InBi (space group P2/m), P2/m order with 42% unlike pairs / HSE06 hybrid DFT (remark: doubtful: it includes the strain energy of another functional's geometry) / relative energy taking the P2/m atomic ordering with 50% unlike-species pairs as zero: 10.55 meV/atom